[r²SCAN] Si-I, Sn_Si-H_i pair, charge -1, C3v symmetry, local vibrational mode: the 2nd highest of 2, a bend or wag of H across its bond to Si, 2-fold degenerate: share of the mode's kinetic energy (on the defect's H) = 0.97
[r²SCAN] α-quartz SiO2 (space group P3_221), Zr_Si-H_i pair, charge -1, C1 symmetry, local vibrational mode: the 2nd highest of 4: share of the mode's kinetic energy (on the defect's H) = 0.92, share of the mode's kinetic energy (on an O 2.15 Å from the defect's H) = 0.03, share of the mode's kinetic energy (on a nearby O) = 0.02, angle of the motion from the c axis (for the defect's H) = 73 degrees
[r²SCAN] 4H-SiC, C_Si-C_Si pair, 4H polytype, charge +2, C1 symmetry, local vibrational mode: the highest of 4 found about its light atoms, mainly a stretch of C-C (remark: the structure may be metastable in r2SCAN; the structure changed as it relaxed; further local modes may be missing): share of the mode's kinetic energy (on the defect's C with the shorter distance to its nearest C) = 0.53, share of the mode's kinetic energy (on a C 1.50 Å from the defect's C) = 0.41, angle of the motion from the c axis (for the defect's C with the shorter distance to its nearest C) = 61 degrees
[r²SCAN] β-Si3N4, C_Si-P_Si pair, charge -1, C1 symmetry, local vibrational mode: the highest of 5, mainly a stretch of N-P: share of the mode's kinetic energy (on an N 1.54 Å from the defect's P) = 0.76, share of the mode's kinetic energy (on the defect's P) = 0.17, share of the mode's kinetic energy (on a nearby Si) = 0.03
[r²SCAN] α-Al2O3, C_Al-Hf_Al pair, charge +2, C3 symmetry, local vibrational mode: the 2nd highest of 2, mostly of atoms other than the defect's C: share of the mode's kinetic energy (on an O 1.30 Å from the defect's C, the highest in share of 3 such) = 0.33, share of the mode's kinetic energy (on an O 1.30 Å from the defect's C, the 2nd highest in share of 3 such) = 0.33, share of the mode's kinetic energy (on an O 1.30 Å from the defect's C, the 3rd highest in share of 3 such) = 0.33
[r²SCAN] polar orthorhombic HfO2 (space group Pca2_1), H_i-O_i pair, charge +1, at a 3-fold site of O, C1 symmetry, local vibrational mode: the 4th highest of 4, a bend or wag of H across its bond to O (remark: the structure may be metastable in r2SCAN; may lie within the host's longitudinal optical band): share of the mode's kinetic energy (on the defect's H) = 0.81, share of the mode's kinetic energy (on an O 0.97 Å from the defect's H) = 0.03
[r²SCAN] wurtzite GaN (space group P63mc), Mg on Ga's site next to interstitial H, charge 0, Cs symmetry, local vibrational mode: the highest of 4, mainly a stretch of N-H: share of the mode's kinetic energy (on the defect's H) = 0.94, share of the mode's kinetic energy (on an N 1.03 Å from the defect's H) = 0.07, angle of the motion from the c axis (for the defect's H) = 71 degrees